Simulation summary

Nb6NiAs2 [P-62m] by DFT-r2SCAN → states at the Fermi level per eV per atom of its element (Nb 4d) 0.99, states at the Fermi level per eV per atom of its element (Ni 3d) 0.73, states at the Fermi level per eV per atom of its element (As 4s) 0.014, states at the Fermi level per eV per atom of its element (As 4p) 0.12
orthorhombic Zr2Ni3Pt3 [No. 47] by DFT-r2SCAN → nearest neighbours (Zr–Ni) 2.70 Å, nearest neighbours (Ni–Pt) 2.71 Å, nearest neighbours (Pt–Pt) 2.75 Å
tetragonal Ca5AuZn2 [No. 140] by DFT-r2SCAN (remark: metallic, and in good metals electrons carry most of the heat) → bulk over shear modulus 2.60, longitudinal sound speed 3.65 km/s, transverse sound speed 1.84 km/s, mean sound speed 2.07 km/s, Debye temperature 201 K, minimum lattice thermal conductivity 0.44 W/(m K)
hexagonal W2MoSe6 [No. 187] by r2SCAN+rVV10 → calculated least direct gap slope with log volume -0.98 eV, hydrostatic bulk modulus 34.8 GPa